Computed values

Ca2BeN2 (space group I4/mmm)
functional: r²SCAN
formation energy from the elements: -1.1 eV/atom

AsS2 (space group C2)
functional: r²SCAN
formation energy from the elements: -0.1 eV/atom

Zr2Ir3In2 (space group R-3m, No. 166)
functional: r²SCAN
formation energy from the elements: -0.7 eV/atom

defect chalcopyrite ZnGa2S4
functional: r2SCAN+rVV10
formation energy from the elements: -0.9 eV/atom

BaMg2Sb2 (space group P-3m1, No. 164)
functional: HSE
formation energy from the elements: -0.9 eV/atom

Al2Ge2O7 (space group C2/c, No. 15)
functional: r2SCANh
formation energy from the elements: -2.5 eV/atom

Ho6BeS5 (space group C2/m)
functional: r²SCAN
formation energy from the elements: -1.9 eV/atom

Hg2TeO5 (space group Pna21, No. 33)
functional: r2SCAN+rVV10
formation energy from the elements: -0.8 eV/atom

Pr2NI (space group P63/mmc, No. 194)
functional: r²SCAN
formation energy from the elements: -1.4 eV/atom

BaTaO3 (space group Pm-3m)
functional: r2SCANh
formation energy from the elements: -3.1 eV/atom

Li2MnSnSe4 (space group Pc, No. 7)
functional: r²SCAN
formation energy from the elements: -1.0 eV/atom

Ca2InPN4 (space group P21, No. 4)
functional: r²SCAN
formation energy from the elements: -0.9 eV/atom